3R-zinc indium sulfide, nanosheet, number of layers: 1 by r2SCAN+rVV10 (remark: doubtful) => work function φ 4.03 eV
TiGeSi (Fdd2), (010) surface, 6.4 Å film by LDA => work function φ 4.20 eV